With HSE06 ΔSCF on r2SCAN+rVV10 geometries, we obtain for a surface O atom (bonded to 3 Zr, and to Zr of the adsorbate; 0.4 Å below the adsorbate-free surface's top heavy atom) beside intact adsorbed Zr(NMe2)4 on clean monoclinic ZrO2(-111) surface (θ = 0.75 nm⁻²) (remark: its lab check passed, but had no case like this; at best metastable, as a reacted form is lower) a core-level O 1s binding energy (from the vacuum level of the adsorbate-free surface, calibrated to one measured line) of 534.98 eV and a core-level O 1s binding-energy shift (relative to the substrate's own line) of -0.20 eV.
With HSE06 ΔSCF on r2SCAN+rVV10 geometries, we obtain for an O atom (in Cl2OV; bonded to V; accepting an H bond from O) of the adsorbed product of the step O-H* + VOCl3 → O-VOCl2* + HCl on hydroxylated alpha-phase Al2O3 (0001) with 15.3 × 10¹⁴ bridging OH groups per cm² (θ = 0.73 nm⁻²) (remark: its lab check passed, but had no case like this; the product may have lower forms; less sure, as electrons probably drifted into a level that the hole pulls down) a core-level O 1s binding energy (from the vacuum level of the adsorbate-free surface, calibrated to one measured line) of 535.13 eV and a core-level O 1s binding-energy shift (relative to the substrate's own line) of 0.97 eV.
With PBEsol ΔSCF on r2SCAN+rVV10 geometries, we obtain for a surface O atom (bonded to 3 Hf, and to W of the adsorbate; 1.3 Å below the adsorbate-free surface's top heavy atom) beside the adsorbed product of the step O-H* + W(NtBu)2(NMe2)2 → O-W(NtBu)2(NMe2)* + HNMe2 on hydroxyl-covered monoclinic HfO2(-111) with OH densities of 2.3 nm⁻² (terminal) and 2.3 nm⁻² (bridging) (θ = 0.76 nm⁻²) (remark: its lab check passed, but had no case like this; the product may have lower forms) a core-level O 1s binding energy (from the vacuum level of the adsorbate-free surface, calibrated to one measured line) of 535.26 eV and a core-level O 1s binding-energy shift (relative to the substrate's own line) of -0.09 eV.
With r2SCAN ΔSCF on r2SCAN+rVV10 geometries, we obtain for an O atom (bonded to O and Si of the surface) of adsorbed atomic O on low quartz SiO2(10-10) with 7.6 vicinal hydroxyls per nm² (θ = 0.76 nm⁻²) (remark: its lab check passed, but had no case like this; at best metastable, as a reacted form is lower; a bond of the surface opens; less sure, as electrons probably drifted into a level that the hole pulls down) a core-level O 1s binding energy (from the vacuum level of the adsorbate-free surface, calibrated to one measured line) of 539.19 eV, a core-level O 1s binding-energy shift (relative to the substrate's own line) of 1.08 eV and a final-state (screening) part of the O 1s shift (relative to the substrate's own line) of -0.33 eV.
Calculations on a surface O atom (bonded to 3 Mo, and to Hf of the adsorbate; 0.2 Å above the adsorbate-free surface's top heavy atom; one of 2 alike) beside reacted Hf(OtBu)4 (split into C12H27HfO3 (on O) and C4H9O (on Mo)) on 0.5 ML O(3-fold hollow)/Mo(110)-(2×1) (θ = 0.55 nm⁻²) with PBEsol ΔSCF on r2SCAN+rVV10 geometries (remark: its lab check passed, but had no case like this; other products may be lower) yield a core-level O 1s binding energy (from the Fermi level, calibrated to one measured line) of 530.69 eV.
With r2SCAN ΔSCF on r2SCAN+rVV10 geometries, we obtain for a surface O atom (bonded to H and Ga, and to Zn of the adsorbate; level with the adsorbate-free surface's top heavy atom; one of 2 alike) beside the adsorbed product of the step O-ZnEt* + H2O → O-Zn(OH)* + C2H6 (earlier: ZnEt2 binds at O-H and loses Et as C2H6) on hydroxylated β-Ga2O3(010), with 5.8 terminal OH and 5.8 bridging OH per nm² (coverage 0.73 per nm²) (remark: its lab check passed, but had no case like this; the product may have lower forms) a core-level O 1s binding energy (from the vacuum level of the adsorbate-free surface, calibrated to one measured line) of 537.28 eV, a core-level O 1s binding-energy shift (relative to the substrate's own line) of 1.54 eV, an initial-state part of the O 1s shift (relative to the substrate's own line) of 0.54 eV and a final-state (screening) part of the O 1s shift (relative to the substrate's own line) of 1.00 eV.
With r2SCAN ΔSCF on r2SCAN+rVV10 geometries, we obtain for an O atom (bonded to Mo, and to Si of the surface) of intact adsorbed MoO2Cl2 on uncovered (100) face of Si0.5Ge0.5, reconstructed into asymmetric dimers with primitive (2×2) periodicity (θ = 0.82 nm⁻²) (remark: its lab check passed, but had no case like this; one random arrangement of the alloy; at best metastable, as a reacted form is lower; less sure, as electrons probably drifted into a level that the hole pulls down) a core-level O 1s binding energy (from the vacuum level of the adsorbate-free surface, calibrated to one measured line) of 536.05 eV.
With RPBE ΔSCF on r2SCAN+rVV10 geometries, we obtain for an O atom (bonded to 3 Co of the surface) of the adsorbed product of the step OH* → O* + H* (earlier: OH is adsorbed alone) on bare Co(0001) slab (θ = 1.19 nm⁻²) (remark: the product may have lower forms) a core-level O 1s binding energy (from the Fermi level, calibrated to one measured line) of 529.41 eV.
With r2SCAN ΔSCF on r2SCAN+rVV10 geometries, we obtain for a surface O atom (bonded to H and Ti, and to Mg of the adsorbate; donating an H bond to O; 0.3 Å below the adsorbate-free surface's top heavy atom; one of 2 alike) beside the adsorbed product of the step O-H* + MgCp2 → O-Mg(C5H5)* + CpH on anatase TiO2(001) hydroxylated to 4.7 terminal OH groups/nm² (θ = 0.78 nm⁻²) (remark: its lab check passed, but had no case like this; the real surface's full reconstruction is left out; the product may have lower forms) a core-level O 1s binding energy (from the vacuum level of the adsorbate-free surface, calibrated to one measured line) of 536.52 eV, a core-level O 1s binding-energy shift (relative to the substrate's own line) of 0.86 eV, an initial-state part of the O 1s shift (relative to the substrate's own line) of -0.16 eV and a final-state (screening) part of the O 1s shift (relative to the substrate's own line) of 1.02 eV.
With HSE06 ΔSCF on r2SCAN+rVV10 geometries, we obtain for a surface O atom (bonded to H and 2 La; accepting an H bond from O; 0.2 Å above the adsorbate-free surface's top heavy atom) beside the adsorbed product of the step O-Ta(NMe2)4* + H2O → O-Ta(NMe2)3(OH)* + HNMe2 (earlier: Ta(NMe2)5 binds at O-H and loses NMe2 as HNMe2) on hydroxylated hexagonal La2O3(0001), with 10.0 OH per nm² (coverage 0.83 per nm²) (remark: its lab check passed, but had no case like this; one of several forms of this termination; the surface is metastable, as it has a lower form; the product may have lower forms; a little less sure, as it converged slowly) a core-level O 1s binding energy (from the vacuum level of the adsorbate-free surface, calibrated to one measured line) of 534.40 eV.
With r2SCAN ΔSCF on r2SCAN+rVV10 geometries, we obtain for an O atom (bonded to C, and to Ga of the surface) of intact adsorbed acetylacetone (enol) on bare GaN(10-10) (coverage 1.01 per nm²) (remark: its lab check passed, but had no case like this; at best metastable, as a reacted form is lower) a core-level O 1s binding energy (from the vacuum level of the adsorbate-free surface, calibrated to one measured line) of 536.75 eV.
With HSE06 ΔSCF on r2SCAN+rVV10 geometries, we obtain for an O atom (bonded to H and C; donating an H bond to O) of intact adsorbed HCOOH on bare wurtzite ZnO(10-10) (coverage 0.75 per nm²) (remark: at best metastable, as a reacted form is lower) a core-level O 1s binding energy (from the vacuum level of the adsorbate-free surface, calibrated to one measured line) of 537.95 eV and a core-level O 1s binding-energy shift (relative to the substrate's own line) of 2.57 eV.
Calculations on an O atom (in a molecule with no bond to the surface; bonded to C and Si; accepting 2 H bonds from O) of intact adsorbed SiMe3(OMe) on Si(100)-(2×1) with every dimer capped by one OH and one H, the OH groups aligned on one side of the row (θ = 0.85 nm⁻²) with HSE06 ΔSCF on r2SCAN+rVV10 geometries (remark: its lab check passed, but had no case like this; the surface is metastable, as it has a lower form) yield a core-level O 1s binding energy (from the vacuum level of the adsorbate-free surface, calibrated to one measured line) of 537.67 eV.
With r2SCAN ΔSCF on r2SCAN+rVV10 geometries, we obtain for an O atom (bonded to C and Ru; O-C 1.25 Å, O-Ru 2.11 Å) of intact adsorbed Ru(acac)3 on bare Ru(0001) slab (θ = 0.63 nm⁻²) (remark: its lab check passed, but had no case like this; partly dissociated, with a bond stretched by over 18%) a core-level O 1s binding energy (from the Fermi level, calibrated to one measured line) of 530.95 eV.
Calculations on an O atom (in CH3O; bonded to C, and to 3 Ti of the surface) of reacted MeOH (split into CH3O (on Ti) and H (on Ti)) on bare Ti(0001) slab (θ = 0.84 nm⁻²) with r2SCAN ΔSCF on r2SCAN+rVV10 geometries (remark: its lab check passed, but had no case like this; other products may be lower) yield a core-level O 1s binding energy (from the Fermi level, calibrated to one measured line) of 532.43 eV.
With HSE06 ΔSCF on r2SCAN+rVV10 geometries, we obtain for a surface O atom (bonded to Si, and to Hf of the adsorbate; 0.2 Å above the adsorbate-free surface's top heavy atom) beside reacted HfCp(NMe2)3 (turned into C11H24HfN3 (with H from the slab, on O)) on OH- and NH-covered beta-phase Si3N4(0001) (6.0 and 6.0 per nm², respectively) (θ = 0.67 nm⁻²) (remark: its lab check passed, but had no case like this; the surface is metastable, as it has a lower form; other products may be lower) a core-level O 1s binding energy (from the vacuum level of the adsorbate-free surface, calibrated to one measured line) of 535.47 eV.